Simulation summary

formula & space group & case & method & remark & result & experiment \\
\hline
Mg3Ir2PtIn3 & P-62m & (10-10) surface, 13.2 Å film & r2SCAN+SOC & - & average DOS within approximately ±0.2 eV of the Fermi level 0.398 states/eV per atom & - \\
Rb2Sb2Al2O7 & P-3m1 & chlorine dopant on an oxygen site (5-fold site), 1 out of 14 & r2SCAN+D4 & doubtful: it includes the strain energy of another functional's geometry & substitutional energy 2.82 eV & - \\
Na2Li2SrP2 & R-3m & zinc dopant on a lithium site, 1 out of 14 & r2SCAN & - & lattice parameter a 4.421 Å; unit-cell parameter c 25.89 Å; mean dopant–neighbour distance over the 3 closest atoms 2.443 Å; volume change per atom 0.054 % & - \\
U2SbAsSe2 & P21/m & - & MS-B86bl & - & net magnetic moment μ 0.84 μB per atom & - \\
ZrAuGaSn & Pmmm & thallium dopant on a gallium site, 1 out of 8 & r2SCAN-L & - & average DOS within approximately ±0.4 eV of the Fermi level 0.437 states/eV per atom & - \\
NbMoO4(100) & I-4m2 & film 7.9 angstroms in thickness & rMS-RPBEl & doubtful: it includes the strain energy of another functional's geometry & surface energy γ 0.87 J/m² & - \\
NbRhAs2 & Pnma & gold dopant on a rhodium site, 1 out of 8 & MACE-MPA-0 (machine-learned potential) & - & substitutional energy 1.41 eV & - \\
ScHfZr6 & P-6m2 & neutral hafnium on the zirconium site (site 2 of 2), supercell of 24 atoms & HSE06 & - & average DOS within approximately ±0.4 eV of the Fermi level 0.582 states/eV per atom & - \\
NpAs2 (neptunium diarsenide) & P4/nmm & neutral neptunium interstitial, supercell of 24 atoms, under neptunium-rich conditions & PBEsol & - & formation energy E_f 2.39 eV & - \\
C11b Cr2Al & I4/mmm & - & PBEsol+DMFT & - & maximum long-time d-shell magnetic moment in the paramagnetic phase 0.274 μB; largest equal-time local magnetic moment of any d shell 1.951 μB & - \\
Ni2AgZnF8 & Cmmm & neutral silver on the nickel site, supercell of 24 atoms & HSE06 & not the ground state & average DOS within approximately ±0.4 eV of the Fermi level 0.001 states/eV per atom; net spin magnetization integrated over the cell 5 μB; largest single-site spin moment (m_max) 1.779 μB & - \\
BaAlSnH & P3m1 & neutral barium vacancy, supercell of 36 atoms & DD-r2SCANH & doubtful & net spin magnetization integrated over the cell 2 μB & - \\
VMo3 & Fm-3m & - & TM & - & average DOS within approximately ±0.4 eV of the Fermi level 0.545 states/eV per atom & - \\
BaTa2O6 (barium metatantalate) & P-31m & (11-20) surface plane, film 10.7 angstroms in thickness & AM05 & - & theoretical VBM–CBM gap 4.00 eV & bulk BaTa2O6 (orthorhombic): band gap 4.1 eV \\
La2ZnVO6 & R-3 & (11-20) surface, 8.4 Å film & HSE06 & - & mean nearest-neighbour (NN) spacing 1.973 Å; extent of the slab's atomic coordinates along the surface normal 7.714 Å; closest atom–atom distance 1.723 Å & - \\
Fe2PVO7 & - & (010) thin film, ~8 Å thick ({11-20} of the parent hexagonal lattice), outermost O replaced by Se & HSE06 & - & ionisation energy 6.11 eV & - \\
AuAg12Sn6 & R-3 & neutral Ag interstitial, 38-atom cell & BEEF-vdW & - & average DOS within approximately ±0.4 eV of the Fermi level 0.297 states/eV per atom & - \\
Ni8Pd2AlGa5 & I4/mmm & - & PET-OMat-S (machine-learned potential) & - & shear modulus (VRH average) 59.92 GPa; E_VRH 159.9 GPa; maximum phonon frequency at Γ (simulation cell) 348.9 cm-1; E_mix (ref. Ni4PdAl3 and Ni4PdGa3, both P4/mmm) -2.623 meV per atom; Poisson's ratio (Hill) 0.335; speed of sound (longitudinal, polycrystalline) 5.228 km s⁻¹ & - \\
RbCaCl3 (rubidium calcium chloride) & R3c & neutral calcium on the rubidium site, supercell of 40 atoms & DD-PBE0 & - & theoretical max. energy gap near EF 5.903 eV; theoretical E_LUMO − E_HOMO 2.188 eV; net spin magnetization integrated over the cell 1 μB; largest single-site spin moment (m_max) 0.077 μB & - \\
Ra2TeF2 & I4/mmm & - & r2SCAN & - & theoretical max. energy gap near EF 2.919 eV; theoretical E_LUMO − E_HOMO 2.919 eV & - \\
HfAuAl(11-20) & P-6m2 & film 4.4 angstroms in thickness & r2SCAN & - & mean nearest-neighbour (NN) spacing 2.748 Å; extent of the slab's atomic coordinates along the surface normal 2.726 Å; closest atom–atom distance 2.698 Å & - \\
La2AuZnSi2 & P-6m2 & - & PBEsol & - & bulk modulus B0 89 GPa & - \\
NaAlSi & P4/nmm & neutral sodium vacancy, supercell of 24 atoms & MS2 & doubtful & average DOS within approximately ±0.4 eV of the Fermi level 0.170 states/eV per atom & - \\
MgSc2SnO6 & - & (10-10) thin film, around 9 Å in thickness, indices relative to the ordered structure's axes, outermost Sc exchanged for Ga & PBEsol & - & mean nearest-neighbour (NN) spacing 1.991 Å; vertical height h between the lowest and highest atoms 7.401 Å; dNN between a substituted site and the rest of the film 1.782 Å & - \\
Ag2SnSSe2 & Cmc21 & - & PET-MAD-S 1.6 (machine-learned potential) & without LO-TO splitting & top zone-centre optical mode 285 cm-1 & - \\
MnFe6CoB4 & Cmm2 & - & PBEsol & - & average DOS within approximately ±0.4 eV of the Fermi level 0.944 states/eV per atom; spin polarisation of the electronic states near the Fermi level 3.54 %; largest single-site spin moment (m_max) 1.838 μB & - \\
β-manganese(II) selenide & - & - & LDA & - & net magnetic moment μ 2.44 μB per atom & - \\
TiCu2Al & P63/mmc & neutral titanium on the aluminum site, relative to the pure elements, supercell of 32 atoms & HSE06 & doubtful: it includes the strain energy of another functional's geometry & formation energy E_f 1.85 eV & - \\
TiVWMn & F-43m & - & AM05 & - & average DOS within approximately ±0.4 eV of the Fermi level 1.115 states/eV per atom & - \\
Ba2SrTi2O7 & Cmmm & - & rigid-ion Morse (force field) & - & bulk modulus B0 125 GPa & - \\
Cd3Zn2Se2Te3(11-20) & R3m & film 6.5 angstroms in thickness & HISS & - & electron affinity 3.52 eV & - \\
Cr2Rh3 & I4/mmm & - & r2SCAN & - & atomic volume 12.8 Å³/atom & - \\